DFT results

| crystal | space group | theory | electron-phonon coupling λ, with spin-orbit coupling |
|---|---|---|---|
| Y2InTe4 | R-3m | linear response in PBEsol, with spin-orbit coupling | 0.94 |